Computed values

At the r2SCAN+rVV10 level, triclinic Y$_{12}$SnSi$_{4}$S$_{28}$ (P1) shows a net moment of 0.00 μB/atom.

At the r2SCAN0 level, orthorhombic Sn$_{8}$Ge$_{7}$MoF$_{48}$ (Fmmm) (remark: the magnetic order is undecided) shows a net moment of 0.03 μB/atom.

According to r2SCAN, hexagonal LaMnNi$_{4}$ (P$\bar{6}$m2) has a net moment of 0.83 μB/atom.

At the r2SCAN+D4 level, trigonal Bi$_{2}$SbSe$_{3}$ (P$\bar{3}$m1) shows a net moment of 0.00 μB/atom.

According to r2SCAN+D4, Sb5Se5S2 (C2/m) has a net moment of 0.00 μB/atom.

At the r2SCAN level, BaZnGa3 (I4mm) shows a net moment of 0.00 μB/atom.

At the HSE06+D3 level, monoclinic Sb$_{2}$OSe$_{2}$ (C2/m) shows a net moment of 0.00 μB/atom.

According to r2SCAN+rVV10, tetragonal Ba$_{5}$GaI$_{4}$ (I4/m) has a net moment of 0.00 μB/atom.

At the r2SCAN level, Na2Ag2Zn15 (R-3m) shows a net moment of 0.00 μB/atom.

At the r2SCAN level, monoclinic Ti$_{2}$Nb$_{2}$C$_{3}$ (C2/m) shows a net moment of 0.00 μB/atom.

According to r2SCAN+rVV10, rhombohedral Rb$_{2}$Sn$_{2}$O$_{3}$ (R$\bar{3}$m) has a net moment of 0.00 μB/atom.

At the r2SCAN level, rhombohedral Sc$_{4}$Te$_{2}$Se (R$\bar{3}$m) (remark: the magnetic order is undecided) shows a net moment of 0.17 μB/atom.

At the r2SCAN level, monoclinic ScZr$_{4}$N (C2/c) shows a net moment of 0.00 μB/atom.

According to r2SCAN+U, Y16Mo15O46(SO2) (P1) has a net moment of 0.03 μB/atom.

At the r2SCAN level, TaVC2 (R-3m) shows a net moment of 0.00 μB/atom.

At the HSE06 level, orthorhombic perovskite BiInO$_{3}$ (Pna2$_{1}$) shows a net moment of 0.00 μB/atom.